Computed values

PBEsol ΔSCF on r²SCAN+rVV10 geometries predicts that a Sb atom (in ClHOSb; bonded to O and Cl, and to O of the surface) of the adsorbed product of the step O-SbCl2* + H2O → O-SbCl(OH)* + HCl (earlier: SbCl3 binds at O-H and loses Cl as HCl) on α-cristobalite SiO2(101) with 4.9 single silanols per nm² (coverage 0.61 per nm²) (remark: its lab check passed, but had no case like this; its calibration, in a metal, may not carry over; the product may have lower forms; less sure, as electrons probably drifted into a level that the hole pulls down) has a core-level Sb 3d5/2 binding energy (from the vacuum level of the adsorbate-free surface, calibrated to one measured line) of 536.68 eV.